Calculated properties

crystal; symmetry; system; method; computed smallest direct gap [eV]
O₆Sc₂Sr₃; #139; using the Sr₃Al₂O₆ cell parameters; HSE06; 4.031